Simulation summary

a-Ga2O3, O atom (of those within 4 Å) whose 1s level changes most at an O vacancy holding two H (charge 0) / r2SCAN ΔSCF (remark: not checked against measurements; a learned potential made the glass) / avg. ΔBE(O 1s) (8 sites, vs. mean O BE of the defect-free film) -0.22 eV / ΔBE(O 1s) relative to the O mean in the defect-free film (min of 8 sites) -0.95 eV / O 1s core-level shift (CLS) from the mean O 1s BE of the defect-free film, maximum across 8 sites 0.95 eV / 1σ scatter in ΔEB(O 1s) over 8 sites 0.62 eV
Ge(SiH3)2(OH)-SiH3 + OH⁻ + N(CH3)4⁺ in water, first intermediate of Ge-Si bond cleavage (cluster model of SiGe), 3 further explicit waters, etchant at 1 mol/L, its parts already together, associative path; at this point: adduct / ωB97M-V/SMD//B3LYP-D4 / Ge–Si(leaving group) Wiberg bond index 0.96 / IAO net charge q(Ge) of the central atom 0.34 e / IAO partial charge of the leaving silicon atom 0.43 e
bare AlN(10-10), Ru atom (bonded to 9 C, and to Al of the surface) of intact adsorbed Ru(EtCp)2, coverage 0.59 per nm² / HSE06 ΔSCF on r2SCAN+rVV10 geometries (remark: not checked against measurements; partly dissociated, with a bond stretched by over 18%; less sure for a transition metal in a compound) / core-level Ru 3d5/2 binding-energy shift (relative to Ru bonded to 10 C in gaseous Ru(EtCp)2) -0.54 eV
the reaction CH3CHCH* → CH3CCH* + H* on Al/Cu-terminated θ-CuAl2(101) / harmonic transition-state theory on r2SCAN+rVV10//rev-vdW-DF2 (remark: the same calculation in rev-vdW-DF2 missed its lab check on barriers) / log10 of the forward rate constant in s⁻¹ at 200 °C 1.2 / log10 of the forward rate constant in s⁻¹ at 300 °C 3.2 / log10 of the forward rate constant in s⁻¹ at 400 °C 4.6 / log10 kb (s⁻¹ per site, unit coverages) at 300 °C 3.8
O2* dissociation to 2 O* on Ru(0001) + 1.3 hfac/nm², 1.59 nm² cell, hfac: hexafluoroacetylacetonate / harmonic transition-state theory on r2SCAN+rVV10//rev-vdW-DF2 (remark: the same calculation in rev-vdW-DF2 missed its lab check on clean surfaces' barriers; any barrier to entering the layer is left out; no saddle was found on the path) / log10(reaction probability per collision from the gas) at 300 °C, site blocking by the layer ignored 0.0
clean GaN(10-10), F atom (in C5HF6O2; bonded to C; F-C 1.31 Å; one of 2 alike) of reacted hexafluoroacetylacetone (enol) (split into C5HF6O2 (on Ga and N) and H (on N)), θ = 1.01 nm⁻² / r2SCAN ΔSCF on r2SCAN+rVV10 geometries (remark: not checked against measurements; other products may be lower) / core-level F 1s binding-energy shift relative to F bonded to C in gaseous Hhfac, a mean over 3 such atoms -0.93 eV / initial-state part of the F 1s shift (relative to F bonded to C in gaseous Hhfac, a mean over 3 such atoms) 0.17 eV / final-state (screening) part of the F 1s shift (relative to F bonded to C in gaseous Hhfac, a mean over 3 such atoms) -1.10 eV
O interstitial in amorphous In-Ga-O (In:Ga = 3:1), per-site values, averaged / DD-PBE0 + transition-state theory with r2SCAN prefactors (remark: a learned potential made the glass; not checked against measurements; it may sooner change its charge at most sites; a lower hop is often missed) / log10 of the lowest-barrier rate, s⁻¹, for relocating the O-O bond onto another O pair, charge state 0, T = 100 °C -6.3 / log10 of the lowest-barrier rate, s⁻¹, for relocating the O-O bond onto another O pair, charge state 0, T = 250 °C -0.6 / log10 of the lowest-barrier rate, s⁻¹, for relocating the O-O bond onto another O pair, charge state 0, T = 400 °C 2.5
the reaction CH3CH2OH* → CH3CHOH* + H* on Mo(110) precovered with 3.6 PF3 per nm², 1.12 nm² cell / harmonic transition-state theory on rev-vdW-DF2 (remark: this method missed its lab check on clean surfaces' barriers) / log10 of the forward rate constant in s⁻¹ at 200 °C 6.3 / log10 of the forward rate constant in s⁻¹ at 300 °C 7.4 / log10 of the forward rate constant in s⁻¹ at 400 °C 8.2 / log10 kb (s⁻¹ per site, unit coverages) at 300 °C 3.6
In-Ga-Zn oxide (amorphous, 3:1:2 metal atomic ratio), O atom (bonded to 2 In and 2 Zn; 2.91 Å from the defect) at an O vacancy holding one H (charge -1; as H on metal; the missing O was bonded to 1 In and 2 Zn; nearest metals Zn at 1.8 Å, Zn at 2.0 Å, In at 2.1 Å, In at 3.3 Å and Ga at 3.4 Å) / HSE06 on r2SCAN geometries (remark: such values missed their lab check; a learned potential made the glass; it may ionize in a larger cell; metals trap two of the electrons, and in HSE06 such forms are almost never as stable as charge +1) / ¹⁷O quadrupolar coupling constant C_Q 2.78 MHz
isolated Ag adatom on W(211) / transition-state theory on r2SCAN+rVV10 with PBEsol's prefactor (remark: this method missed its lab check on barriers; the program warned about an electronic state; the slab's magnetism may be an artefact) / jump rate per path in the next-easiest direction after the easiest at 25 °C 2.2 s⁻¹ / jump rate per path in the next-easiest direction after the easiest at 100 °C 520 s⁻¹ / jump rate per path in the next-easiest direction after the easiest at 250 °C 260000 s⁻¹ / jump rate per path in the next-easiest direction after the easiest at 400 °C 8e+06 s⁻¹
SiH3SiH2 adsorbed on Ni-terminated δ-Ni2Si(100) (axes b < a < c) precovered with 22.9 Ni per nm², 1.05 nm² cell / rev-vdW-DF2 (remark: a pose with a barely broken bond is lower; an adsorbed state may be short-lived) / shortest Si–Ni bond length between adsorbate and surface 2.24 Å / shortest H–Ni bond length between adsorbate and surface 1.59 Å / largest Si-H bond length inside the adsorbate 1.82 Å / internal Si-Si bond length of the adsorbate 2.33 Å
bixbyite In2O3, Sn_In-Zn_In associate, charge +1, spin 1/2, on the In site with 6 O at a mean 2.19 Å and the In site with 6 O at a mean 2.19 Å, about C1 symmetry, nucleus: Sn with 6 O at 2.06 to 2.14 Å, part of the defect, 5.67 Å from the atom with the most spin / PBEsol on HSE06 geometries (remark: a lower, rearranged state exists) / net spin within the atom's Voronoi cell 0.000 electrons
aqueous Si–N hydrolysis of the SiF3-NHSiH3 cluster model of SiN_x with water as the attacking species, +6 explicit H2O, pure H2O, associative, not the lowest path found / ωB97M-V/SMD//B3LYP-D4 (remark: this method missed its lab check; rough, as a constrained structure stands in for a saddle; ωB97M-V's Si-N barriers are far below those from measured etch rates) / free energy of activation ΔG_act (25 °C, max. rise from reactants or any prior minimum) 26.7 kJ/mol
dissociation of adsorbed IrF4 into adsorbed IrF3 and F on Ir(100) / RPBE//rev-vdW-DF2 / intrinsic activation energy of the surface step, from the adsorbed reactant 0.17 eV
bare Co(0001), S atom (bonded to H and C, and to 2 Co of the surface) of intact adsorbed PhSH, coverage 1.19 per nm² / r2SCAN ΔSCF on r2SCAN+rVV10 geometries (remark: not checked against measurements; at best metastable, as a reacted form is lower) / core-level S 2p3/2 binding-energy shift (relative to S bonded to H and C in gaseous PhSH, after adding the adsorbate-free surface's work function) -0.40 eV / initial-state part of the S 2p3/2 shift (relative to S bonded to H and C in gaseous PhSH, after adding the adsorbate-free surface's work function) 2.66 eV / final-state (screening) part of the S 2p3/2 shift (relative to S bonded to H and C in gaseous PhSH, after adding the adsorbate-free surface's work function) -3.06 eV
near-interface V_Ga-3H complex at Al2O3 on GaN(0001), d = 3.4 Å into GaN, interface 1: Ga-polar GaN(0001)/Al2O3 / HISS (remark: one site in one model; the defect moves or rebonds away from this site; includes a wider rearrangement of the stack; not checked against measurements) / energy of reaction for passivation, with the atomic chemical potential fixed by H2 molecules and EF at the centre of the GaN band gap (negative if energy is released) -7.01 eV